{"formula": "Si–Ge bond cleavage in Si(GeH₃)₂(OH)-GeH₃ (a cluster model of SiGe) by HF₂⁻ in aqueous solution", "case": "3 additional explicit water molecules, 1 M etchant, associative mechanism", "xc": "r2SCAN-D4/SMD//B3LYP-D4", "remark": "this method missed its lab check", "G_rel of the reactant complex (RC) at 25 °C, with the infinitely separated reactants set to zero [kJ/mol]": 14.1, "first transition-state Gibbs energy referenced to infinitely separated reactants (silicon–fluorine bond formation and 2 hydrogen transfers, 25 °C) [kJ/mol]": 46.1, "ΔG of the first intermediate (adduct) vs. separated reactants at 25 °C [kJ/mol]": 43.9, "Gibbs free energy change ΔG on going from the separated reactants to the second TS (Si–Ge scission) at 25 °C [kJ/mol]": 54.0, "ΔG(INT3) vs. separated reactants (bond broken, new group on the center, 25 °C) [kJ/mol]": 51.7, "Gibbs free energy change at 25 °C from the separated reactants to transition state 4 (H-transfer step) [kJ/mol]": 49.7}
{"formula": "bare Ru(0001) slab", "case": "RuO4 adsorbed on a full inhibitor layer of ethanethiol (bound by EtSH → C2H5S* + ½ H2; 6.3 per nm²), less one molecule per cell,, surface cell area 1.57 nm²", "xc": "transition-state theory on optB88-vdW//r2SCAN+rVV10", "remark": "not checked against measurements; its electronic state is in doubt; the inhibitors move aside, over an unknown barrier; with estimated vibrations", "Arrhenius parameter E_a of molecular desorption at 250 °C [eV]": 2.99, "log10 k_des (k_des in s⁻¹) for desorption of the intact molecule at 150 °C": -17.9, "log10 k_des (k_des in s⁻¹) for desorption of the intact molecule at 250 °C": -11.1, "log10 k_des (k_des in s⁻¹) for desorption of the intact molecule at 350 °C": -6.5}
{"formula": "wurtzite AlN with Be on 8.33% of the cation sites and O on 8.33% of the anion sites", "case": "stress-free, one quasi-random Al44Be4N44O4 cell, uniform polarization reversal through the layered hexagonal structure", "xc": "HSE06 on r2SCAN+rVV10 geometries", "remark": "not checked against measurements", "barrier height for polarization switching [meV per formula unit]": 220.1}
{"formula": "AlN(0001) surface with 3/4 of the topmost Al atoms terminated by OH and the remaining 1/4 by H₂O", "case": "Cl atom (bonded to Hf; accepting 3 H bonds from O; one of 4 alike) of intact adsorbed HfCl4, at a coverage of 1.00/nm²", "xc": "HSE06 ΔSCF on r2SCAN+rVV10 geometries", "remark": "its lab check passed, but had no case like this; the slab has an unscreened polarization field; the surface is metastable, as it has a lower form; the slab's own field lowers the top's lines by roughly 0.55 eV against the substrate's; at best metastable, as a reacted form is lower; a bond of the surface opens", "BE(Cl 2p3/2) relative to E_vac of the surface prior to adsorption (single-line experimental calibration) [eV]": 202.49}
{"formula": "a-GaZnO (Ga:Zn = 1:1)", "case": "O atom (neighbours Ga at 1.91 Å (which has 4 O), Ga at 1.93 Å (4 O), Zn at 2.07 Å (4 O), Zn at 2.24 Å (4 O); 2.84 Å from the defect) at an O vacancy (charge +1; the missing O was bonded to 1 Ga and 3 Zn; nearest metals Zn at 1.6 Å, Zn at 1.7 Å, Zn at 2.4 Å, Ga at 3.1 Å and Ga at 3.3 Å)", "xc": "HSE06 on r2SCAN geometries", "remark": "not checked against measurements; a learned potential made the glass; this form is never the stable one in HSE06", "¹⁷O isotropic hfcc [MHz]": -34.4, "smallest-magnitude principal component of the oxygen-17 hyperfine interaction [MHz]": -28.6, "¹⁷O hyperfine principal value (intermediate in magnitude) [MHz]": -28.7, "largest-magnitude principal value of the ¹⁷O hyperfine tensor [MHz]": -45.8}
{"formula": "clean (2 × 1) Si(001) surface", "case": "band of the bend of SiH bonded to three Si (2 modes per cell) at the reacting site after the step GeH4(g) → GeH3* + H* (at neighbouring atoms of two dimers in one row (bare Si and bare Ge)), 2.4 nm² surface cell", "xc": "rev-vdW-DF2", "remark": "the product may have lower forms", "intensity-weighted centroid of the harmonic frequencies [cm-1]": 596}
{"formula": "vacancy-compensated ZrO₂:La (space group P42/nmc, 6.25 at.% La on a cation basis, 1.56% of O sites empty, dopants successively filling neighboring cation planes ⊥ b of the polar phase)", "case": "Zr₃₀La₂O₆₃ periodic cell, no epitaxial constraint, relaxed lattice", "xc": "HSE06 on r2SCAN+rVV10 geometries", "remark": "not checked against measurements", "highest occupied state relative to that of the ferroelectric Pca2_1 phase (anion alignment) [eV]": -0.06, "lowest unoccupied level relative to that of the polar Pca21 phase, aligned at the anions [eV]": 0.49}
{"formula": "amorphous InGaZnO_x (In/Ga/Zn molar ratio 5/1/6)", "case": "O atom (neighbours Zn at 1.90 Å (which has 4 O), In at 2.04 Å (6 O), Zn at 2.12 Å (4 O), In at 2.24 Å (6 O)), melt-quench model no. 4, without defects, 1 eV smearing, energy calibration from the experimental ZnO peak position", "xc": "r2SCAN with half a core hole", "remark": "not checked against measurements; a learned potential made the glass", "absolute height of the 1st of 2 peaks in the oxygen K-edge absorption spectrum [Mb]": 1.08, "O K-edge XAS intensity at the top of peak 2 of 2 (as a cross section) [Mb]": 0.91}
{"formula": "amorphous InGaZnO_x (In/Ga/Zn molar ratio 2/1/3)", "case": "In atom (neighbours O at 2.07, 2.09 and 2.12 Å; nearest metal In at 3.22 Å; 1.4 Å from the defect) with the most spin in its sphere at an O vacancy (charge +1; the missing O was bonded to 1 In and 2 Zn; nearest metals In at 1.4 Å, Zn at 2.5 Å, Zn at 2.8 Å, In at 3.0 Å and Zn at 3.2 Å)", "xc": "r2SCAN", "remark": "a learned potential made the glass; this form is never the stable one in HSE06", "s-channel spin population in the atom's projector augmented-wave sphere [electrons]": 0.126, "p component of the local spin magnetization in the PAW sphere [electrons]": 0.088, "d-orbital spin population in the atom's PAW sphere [electrons]": 0.004}
{"formula": "61° (7̄ 1̄ 2)/(5̄ 3 2) asymmetric grain boundary in MnP-type RhSi", "xc": "PBEsol", "remark": "not checked against measurements; a lower structure may exist", "grain-boundary energy γ_GB [J/m^2]": 1.22}
{"formula": "a-InGaO (In:Ga = 1:2)", "case": "Ga atom (bonded to 4 O; 3.63 Å from the defect) at an O vacancy (charge +2; the missing O was bonded to 2 In and 2 Ga; nearest metals In at 2.1 Å, Ga at 2.4 Å, Ga at 2.5 Å, In at 2.5 Å and Ga at 3.6 Å)", "xc": "LAK on r2SCAN geometries", "remark": "such values missed their lab check; a learned potential made the glass", "C_Q(⁷¹Ga) [MHz]": -9.4}
{"formula": "Ca-Si codoped zincblende GaN with 8.33% and 8.33% of the cations replaced, respectively", "case": "σ = 0, single SQS configuration, Ga₄₀Ca₄Si₄N₄₈", "xc": "HSE06 on r2SCAN+rVV10 geometries", "remark": "not checked against measurements", "ΔE vs. wurtzite (B4) [meV per formula unit]": 0.2}